Calculated properties

Germanium incorporated on the aluminum sublattice in 2H-AlN (1-in-18 doping, with -1.5% equibiaxial strain parallel to (0001)) was studied in PBE, where its unit cell dimension a equals 3.082 angstrom, its unit-cell parameter c equals 5.122 angstrom, its average bond length at the dopant site (4 nearest neighbors) equals 2.027 angstrom and its lattice volume change on a per-atom basis equals 1.295 %. Neutral oxygen at an interstitial site in MoNbSe<sub>4</sub> in P-6m2 (24 atoms/cell) was studied in GFN1-xTB (tight binding), where its electronic density of states near the Fermi level (within about 0.4 eV) equals 0.414 states/eV per atom. Within r²SCAN, the CdHgSTe(11-20) surface in P3m1 (thickness t = 6.6 Å) is found to have a surface energy σ of 0.17 J m-2. SnGeBi<sub>4</sub>Te<sub>8</sub> in C2/m was studied in HSE06@PBE, where its calculated minimum direct band gap equals 0.686 eV. PdNi2 in P-3m1 was studied in PBE (remark: doubtful: it includes the strain energy of another functional's geometry), where its ΔH<sub>f</sub> equals 0.09 eV per atom. Within PBE, an ultrathin sheet of MoSeTe in P6<sub>3</sub>mc (thickness 1 layer) (remark: doubtful) is found to have an E<sub>vac</sub> − E<sub>VBM</sub> of 4.74 eV. Experimentally, Mg0.5Zn0.5O (alloy) has a band gap of 4.5 eV (film). MgZnO2 in Cm was studied in HSE03, where its calculated bandgap energy equals 3.52 eV. Within HSE06@PBE, a (100) surface slab of In<sub>3</sub>PAsSb (approximately 9 Å in thickness, {100}-oriented with respect to the parent tetragonal axes) is found to have a calculated minimum direct band gap of 1.056 eV. Within r²SCAN+SOC, ZnSiSb<sub>2</sub> in R3m is found to have a calculated bandgap energy of 0.00 eV. Within r²SCAN, an ultrathin sheet of Sn<sub>3</sub>Pb<sub>2</sub>SrO<sub>6</sub> (remark: doubtful) is found to have an E<sub>vac</sub> − E<sub>VBM</sub> of 3.13 eV. Within PBEsol+D3(BJ), the ZnCdSe<sub>2</sub>(11-20) surface in R3m (thickness t = 8.3 Å) is found to have a surface energy σ of 0.63 J m-2. Within r²SCAN, the (10-10) surface of KAgBr2 in P-3m1 (7.3 Å film) is found to have a surface energy σ of 0.15 J m-2. Within PBE, a neutral vacant tellurium site in PtSeTe in P3m1 (27-atom host supercell, chemical potentials taken from the elemental phases) is found to have a defect formation enthalpy ΔH<sub>f</sub> of 1.57 eV. Al<sub>2</sub>InP<sub>2</sub>As in P3m1 was studied in LDA, where its orientationally averaged effective hole mass (harmonic average) equals 0.237 m₀. Within PBE+D3(BJ), an ultrathin sheet of BiSbTe<sub>3</sub> in R3m (3L) (remark: doubtful) is found to have a conduction band minimum below the vacuum level of 4.33 eV. the Zn<sub>4</sub>MgTe<sub>5</sub>(11-20) surface in R3m (thickness t = 4.3 Å) was studied in r²SCAN, where its E<sub>vac</sub> − E<sub>VBM</sub> equals 5.67 eV.